Simulation summary

Compound & Symmetry & Case & Theory & Result \\
\hline
Mg2CdAsP & Pmm2, #25 & - & DFT (PBEsol) & length of lattice vector a 3.822 Å; b-axis lattice constant 3.856 Å; lattice parameter c 20.71 Å; crystal density 4.356 g/cc; mean distance to the closest neighbouring atom 2.640 Å; shortest bond length from As to its first coordination sphere 2.693 Å \\
AlCu & P4/mmm, #123 & (001) plane strained biaxially by +2.25% & DFT (PBEsol) & lattice strain perpendicular to the (001) planes -2.999 % \\
Ta3NbCo8 & R3m, #160 & (0001) plane strained biaxially by -1.5% & DFT (PBE) & magnetization M 0.18 μB/atom \\
MnSe & R-3m, #166 & (0001) plane strained biaxially by +0.75% & DFT (PBEsol) & largest local spin magnetic moment μ_spin 4.088 Bohr magnetons \\